Computed values

compound  system  functional  remark  result
bulk ZnO (P63mc) in which vanadium occupies 6.25% of the zinc positions (impurity density 2.6×10²¹ cm⁻³)  neutral dopants on a regular lattice, r2SCAN cell of the dopant-free crystal, SOC off  HSE06 on r²SCAN geometries  this method missed its lab check  optical effective mass of the electrons 0.562 m_e; unscreened plasma energy 2.55 eV
SiH2I2 adsorbed on Si-terminated TaSi2(10-12) precovered with 3.9 N(CH3)2 per nm²  1.53 nm² cell  r²SCAN+rVV10//rev-vdW-DF2  the same calculation in rev-vdW-DF2 missed its lab check on clean surfaces; an adsorbed state may be short-lived; it may split as it lands; it binds differently on the clean surface  change in adsorption energy from the clean surface (positive if weaker) 0.72 eV